DFT results

r2SCAN+rVV10 run on NaOH·H2O [Pbca] finished: bulk modulus = 30 GPa
DFT (r2SCAN) run on MgZrRh [P4/nmm, tetragonal] finished: bulk modulus = 91 GPa
DFT (r2SCAN) run on Sr3Mg2In7 [R-3m, rhombohedral] finished: bulk modulus = 41 GPa
DFT (r2SCAN) run on SrMgPt2Ge2 [P-3m1] finished: bulk modulus = 90 GPa
DFT (r2SCAN) run on Ca3Ni2Sn4 [C2/m, monoclinic] finished: bulk modulus = 58 GPa
DFT (r2SCAN) run on CaGa2Sb2O7 [R32, rhombohedral] finished: bulk modulus = 61 GPa
DFT (r2SCAN) run on Ca2RhVO6 [P21/c, monoclinic] finished: bulk modulus = 196 GPa
DFT (r2SCAN) run on Zr6CoSe2 [P-62m] finished: bulk modulus = 128 GPa
DFT (r2SCAN) run on SrAuZnGa2 [I-4m2] finished: bulk modulus = 68 GPa
DFT (r2SCAN) run on Ta2Fe3Pt4 [C2/m, monoclinic] finished: bulk modulus = 230 GPa
r2SCAN+rVV10 run on Tm6CoBi2 [P-62m, hexagonal] finished: bulk modulus = 67 GPa
DFT (r2SCAN) run on Fe3IrP2 [Pmc21, orthorhombic] finished: bulk modulus = 222 GPa
DFT (r2SCAN) run on AlRuF6 [R-3, rhombohedral] finished: bulk modulus = 48 GPa
DFT (r2SCAN) run on LuNiC2 [Amm2] finished: bulk modulus = 178 GPa
DFT (r2SCAN) run on Mg3RhPd2In3 [P-62m] finished: bulk modulus = 88 GPa
r2SCAN+rVV10 run on InHfTe2 [P-3m1] finished: bulk modulus = 38 GPa
r2SCAN+rVV10 run on 3R-tantalum carbosulfide [R-3m, rhombohedral] finished: bulk modulus = 74 GPa
DFT (r2SCAN) run on CaGeSiO5 [C2/c, monoclinic] finished: bulk modulus = 157 GPa
DFT (r2SCAN) run on Mg3CdO4 [Pmn21, orthorhombic] finished: bulk modulus = 120 GPa
DFT (r2SCAN) run on Mg14TiZn [P-6m2] finished: bulk modulus = 44 GPa
DFT (r2SCAN) run on YBiSiO5 [Pbca, orthorhombic] finished: bulk modulus = 119 GPa
DFT (r2SCAN) run on Ca2Al2Sn2O9 [Pbcn] finished: bulk modulus = 133 GPa
DFT (r2SCAN) run on Zr3NiRhPdAl3 [P-6, hexagonal] finished: bulk modulus = 151 GPa
r2SCAN+rVV10 run on NiCoSe4 [C2/m] finished: bulk modulus = 63 GPa